Computed values

Within PBEsol, the (11-20) surface of Pb2STe (space group R-3m) (8.7 Å film) is found to have an electron affinity χ of 3.68 eV. A neutral Si vacancy (site 4 of 6) in Si6Ge5Sn (space group P3m1) (36-atom cell) was studied in r²SCAN, where its avg. 1NN radial relaxation around the defect (+ outward, − inward) equals -0.543 Å and its largest displacement magnitude among host-lattice atoms equals 2.033 Å. The (11-20) surface of Al5PAs3Sb (space group R3m) (8.2 Å film) was studied in LDA (remark: doubtful: it includes the strain energy of another functional's geometry), where its surface energy per unit area equals 0.80 J m⁻². orthorhombic NiGe (space group Pnma) was studied in PBEsol, where its density of electronic states g(E) within roughly 0.4 eV on either side of the Fermi level equals 0.341 states/eV per atom. Within PBE, FeSi-type RuSi(001) surface (7.1 Å thick) is found to have a surface energy per unit area of 2.12 J m⁻². Cd2STe (space group P3m1) was studied in PBE+D3(BJ), where its computed gap between the highest occupied and lowest unoccupied levels equals 0.114 eV. A (0001) film of Mg3Cd (about 10 Å thick, with Pb for the outermost Cd) was studied in optB86b-vdW (remark: doubtful), where its density of electronic states g(E) within roughly 0.2 eV on either side of the Fermi level equals 0.412 states/eV per atom. Within r²SCAN+D3(BJ), a neutral Va_Hf center (next to 3 Se and 3 Te) in trigonal ordered HfS0.5SeTe0.5 (space group #156) (supercell size: 24 atoms, reference: pure elements) is found to have a ΔEf of 5.11 eV. A neutral Sb_Al center (site 1 of 3) in triclinic ordered In0.4Al0.6Sb0.2As0.8 (space group #1) (supercell size: 30 atoms, reference: pure elements) was studied in PET-OMat-S (machine-learned potential), where its ΔEf equals 1.90 eV. A two-dimensional structure of monoclinic Se4 Sn1 V1 (space group #12) (layer number N = 1) was studied in PBEsol, where its density of electronic states g(E) within roughly 0.2 eV on either side of the Fermi level equals 0.509 states/eV per atom and its maximum local spin moment equals 0.971 Bohr magnetons. The (100) surface of In3P2As (space group Imm2) (8.4 Å film) was studied in r²SCAN+D4, where its electron affinity χ equals 3.89 eV. Within PET-OMat-S (machine-learned potential), monoclinic Ir1 O8 Ru2 V1 (space group #6) is found to have a cell volume per atom of 10.7 Å³/atom.